formula  system  functional  remark  ¹⁷O NQCC [MHz]
monoclinic hafnium oxide  sulfur-on-oxygen substitution neighboring a sulfur-on-oxygen substitution (S(O)–S(O)), charge +1, spin 1/2, on the O site with 3 Hf at a mean 2.08 Å and the O site with 3 Hf at a mean 2.08 Å, about C1 symmetry, nucleus: O with 4 Hf at 2.14 to 2.26 Å, 2.97 Å from the atom with the most spin  r²SCAN on HSE06 geometries  this charge is never the stable one; the sign means little, as η is near 1  -0.62